Simulation summary

OH-terminated α-cristobalite SiO2(101) bearing 4.9 single Si–OH groups per square nanometer, Al atom (bonded to 3 N, and to O of the surface) of intact adsorbed Al(NMe2)3, areal coverage of 0.61 per square nanometer; r2SCAN ΔSCF on r2SCAN+rVV10 geometries (remark: its lab check passed, but had no case like this; its calibration, in a metal, may not carry over; at best metastable, as a reacted form is lower); core-level Al 2p3/2 binding energy (from the vacuum level of the adsorbate-free surface, calibrated to one measured line): 79.18 eV
clean AlN(10-10) slab, surface Al atom (bonded to 3 N, and to N of the adsorbate; level with the adsorbate-free surface's top heavy atom; one of 2 alike) beside reacted SiH(NMe2)3 (split into C4H13N2Si (on Al and N) and C2H6N (on Al)), areal coverage of 1.08 per square nanometer; r2SCAN ΔSCF on r2SCAN+rVV10 geometries (remark: its lab check passed, but had no case like this; its calibration, in a metal, may not carry over; other products may be lower); core-level Al 2p3/2 binding energy (from the vacuum level of the adsorbate-free surface, calibrated to one measured line): 77.65 eV